Simulation summary

r2SCAN+rVV10 predicts that the etch step (*O)Si(OH)3 + HF(g) → *OH + SiF(OH)3(g) (HF breaking the last Si-O back bond; once the site has reacted with 2 H2O) on hydroxylated α-cristobalite SiO2(101) (4.9 OH/nm², single silanols) (1.63 nm² cell) has a highest occupied orbital energy of the initial slab on the absolute vacuum scale of -8.26 eV, a lowest unoccupied level of the slab relative to the vacuum level before reaction of -1.62 eV and an outward dipole moment of the cell at the TS relative to the unreacted surface of -0.09 e Å. r2SCAN+rVV10 predicts that the reaction InCl3(g) → InCl2* + Cl* (dissociative adsorption) at the two atoms of one dimer (bare Si and bare Si) on H-terminated Si(001)-2×1 (except at the reaction site) (2.36 nm² cell) (remark: its k-points omit Γ, so the gap may be too wide) has a top of the slab's occupied states referenced to vacuum before the step of -5.15 eV and a slab LUMO energy relative to vacuum before the reaction step of -3.98 eV.